Computed values

Compound  Symmetry  System  Method  Chemical isomer shift of tin relative to SnO2 or CaSnO3 [mm/s]  Quadrupole splitting ΔE_Q of Sn [mm/s]  EFG V_zz (Sn) [×10²¹ V/m²]  η_Q(Sn)
tetragonal Sr4SnS5  I4  tin-119 Mössbauer spectra  r2SCAN+rVV10  3.76  1.36  -16.4  0.00